We ran CCSD(T)//ωB97X-D3(BJ) on gaseous ZrCpF2 (name: (cyclopentadienyl)difluorozirconium) (remark: not checked against measurements) and found that its vertical IE is 6.90 eV, its adiabatic ionization energy (AIE) is 6.82 eV, its electron affinity (vertical) is 0.47 eV, its adiabatic EA is 0.56 eV and its vertical electron detachment energy of the anion is 0.61 eV.
We ran rev-vdW-DF2 on the band of the symmetric Mo-F stretch of F bonded to Mo (one mode per cell) at the reacting site after the step O-MoF5* + H2O → O-MoF4(OH)* + HF (earlier: MoF6 binds at O-H and loses F as HF) on hydroxylated (-111)-oriented monoclinic HfO2 surface with 2.3 × 10¹⁴ terminal and 2.3 × 10¹⁴ bridging OH per cm² (computational cell 1.3 nm² in area) (remark: such values missed their lab check in r2SCAN+rVV10; other bonds also changed, which the equation doesn't show; the product may have lower forms) and found that its harmonic frequency is 653 cm⁻¹.